Computed values

crystal & system & theory & remark & result \\
\hline
low-density a-InGaZnO$_{4}$ model with ρ = 4.75 g·cm⁻³ & O atom (bonded to 1 In and 2 Ga; 3.07 Å from the defect) at interstitial H (charge -1; as H on metal; nearest metals Zn at 1.7 Å, In at 2.2 Å, In at 2.2 Å, Ga at 2.9 Å and In at 3.3 Å) & HSE06 on r2SCAN geometries & such values missed their lab check; a learned potential made the glass; usually not the lowest form at this charge; includes a lasting rearrangement of the glass & quadrupole coupling C_Q of ¹⁷O 6.31 MHz \\
a-InZnO (In:Zn = 1:2) & O atom (bonded to 2 In and 1 Zn; 2.93 Å from the defect) at an O vacancy (charge +2; the missing O was bonded to 3 In and 1 Zn; nearest metals In at 2.3 Å, Zn at 2.5 Å, In at 2.7 Å, In at 3.2 Å and In at 3.3 Å) & r2SCAN & such values missed their lab check; a learned potential made the glass & quadrupole coupling C_Q of ¹⁷O -3.38 MHz; field-gradient asymmetry η 0.60 \\
a-InZnO (In:Zn = 1:3) & O atom (bonded to 2 In and 2 Zn at 2.01 to 2.14 Å), quenched, defect-free, sample ID 2 & r2SCAN with semicore states & such values missed their lab check; a learned potential made the glass & quadrupole coupling C_Q of ¹⁷O -2.21 MHz \\
amorphous In2O3 & O atom (bonded to 4 In at 2.12 to 2.22 Å) (the lower in coupling of 2 such), defect-free, quenched sample 3 & LAK on r2SCAN geometries & such values missed their lab check; a learned potential made the glass & quadrupole coupling C_Q of ¹⁷O -2.38 MHz \\
a-InGaZnO (In:Ga:Zn = 2:2:1) & O atom (bonded to 1 In, 1 Ga and 1 Zn; 2.69 Å from the defect) at interstitial H (charge -1; as H on metal; nearest metals Ga at 1.8 Å, In at 1.9 Å, Ga at 2.8 Å, In at 3.1 Å and In at 3.3 Å) & LAK on r2SCAN geometries & such values missed their lab check; a learned potential made the glass; usually not the lowest form at this charge & quadrupole coupling C_Q of ¹⁷O 4.83 MHz \\
a-InGaZnO (In:Ga:Zn = 2:1:1) & O atom (bonded to 2 In and 2 Zn; 2.99 Å from the defect) at interstitial H (charge -1; as a hydroxyl; nearest metals In at 2.6 Å, In at 2.7 Å, Zn at 2.8 Å, Ga at 2.8 Å and Zn at 3.2 Å) & r2SCAN & such values missed their lab check; a learned potential made the glass; it may ionize in a larger cell; metals trap two of the electrons, and in HSE06 such forms are almost never as stable as charge +1 & quadrupole coupling C_Q of ¹⁷O 1.93 MHz; field-gradient asymmetry η 0.47 \\
a-GaZnO (Ga:Zn = 2:1) & O atom (bonded to 1 Ga and 2 Zn at 1.82 to 1.96 Å), quenched, defect-free, sample ID 2 & LAK on r2SCAN geometries & such values missed their lab check; a learned potential made the glass & quadrupole coupling C_Q of ¹⁷O 5.64 MHz \\
a-InGaO (In:Ga = 1:1) & O atom (bonded to 2 In and 2 Ga; 3.11 Å from the defect) at an O vacancy holding two H (charge +2; as one H on metal and a hydroxyl; the missing O was bonded to 1 In and 2 Ga; nearest metals In at 2.0 Å, Ga at 2.2 Å, Ga at 2.2 Å, Ga at 3.2 Å and In at 3.3 Å) & LAK on r2SCAN geometries & such values missed their lab check; a learned potential made the glass; the structure isn't a minimum in HSE06 & quadrupole coupling C_Q of ¹⁷O 3.73 MHz \\
a-InGaZnO (In:Ga:Zn = 4:2:3) & O atom (bonded to 2 In and 2 Ga at 1.94 to 2.22 Å), quenched, defect-free, sample ID 1 & LAK on r2SCAN geometries & such values missed their lab check; a learned potential made the glass & quadrupole coupling C_Q of ¹⁷O 2.70 MHz \\
Ga$_{2}$O$_{3}$ in the amorphous state & O atom (of a hydroxyl; neighbours Ga at 1.88 Å (which has 4 O), Ga at 2.08 Å (5 O); H at 0.977 Å; 0.98 Å from the defect) at interstitial H (charge +1; as a hydroxyl; nearest metals Ga at 2.4 Å, Ga at 2.5 Å, Ga at 2.5 Å, Ga at 2.7 Å and Ga at 2.8 Å) & HSE06 on r2SCAN geometries & such values missed their lab check; a learned potential made the glass & quadrupole coupling C_Q of ¹⁷O 6.42 MHz; field-gradient asymmetry η 0.61 \\
a-InGaZnO (In:Ga:Zn = 3:1:1) & O atom (bonded to 2 In and 2 Zn; 2.77 Å from the defect) at interstitial H (charge -1; as H on metal; nearest metals Zn at 1.7 Å, In at 1.9 Å, In at 3.0 Å, In at 3.3 Å and Ga at 3.4 Å) & r2SCAN & such values missed their lab check; a learned potential made the glass; usually not the lowest form at this charge; the sign means little, as η is near 1 & quadrupole coupling C_Q of ¹⁷O 1.62 MHz; field-gradient asymmetry η 0.99 \\
a-InGaZnO (In:Ga:Zn = 3:2:1) & O atom (bonded to 2 Ga and 1 Zn; 3.37 Å from the defect) at an O vacancy holding one H (charge +1; as H on metal; the missing O was bonded to 2 In and 2 Ga; nearest metals In at 2.0 Å, Ga at 2.3 Å, In at 2.3 Å, Ga at 2.4 Å and In at 2.9 Å) & HSE06 on r2SCAN geometries & such values missed their lab check; a learned potential made the glass; the sign means little, as η is near 1 & quadrupole coupling C_Q of ¹⁷O 4.25 MHz \\